Simulation summary

crystal; space group; system; functional; remark; surface formation energy [J/m^2]
OsRuLaSi2; P4/nmm; (101) face; r²SCAN; -; 1.72
Ga4Co2Fe; I4/mmm; (112) face; r²SCAN; -; 1.50
Ga4Hf12Y6N9; P-1; (001) face; r²SCAN; -; 1.73
Lu2Ca2LiNaSi2O8F4; I41/acd; (100) face; r²SCAN; may be polar; 1.43
Ta2Zr4BeBr12; P-1; (-111) face; r2SCAN+rVV10; -; 0.30
PaCuSr2O6; P21/c; (100) face; r²SCAN; -; 1.10
ZnCa2Li2GeAs4; C2/m; (111) face; r²SCAN; -; 0.62
Ga4SnO7; Pmn21; (101) surface; r²SCAN; may be polar; 0.97
pyrochlore Ti2Lu2O7; -; (210) face; r²SCAN; -; 1.64
OsErHoB6; Pbam; (311) face; LDA; -; 2.82
Pd2LiSi; Fm-3m; (331) face; r²SCAN; -; 1.09
AlTiHf2; I4/mmm; (112) face; r²SCAN; -; 1.83
Ir7Rh3Ni2Ta4; P-4m2; (113) face, no spin; r²SCAN; -; 2.88
Cu2HgZn5Al2Te10; C2; (051) surface; r2SCAN+rVV10; -; 0.49
Ca2Na3SbO6; Fddd; (010) face; r²SCAN; -; 0.80
ZnGeN2; P-4m2; (110) face; r²SCAN; may be polar; 2.26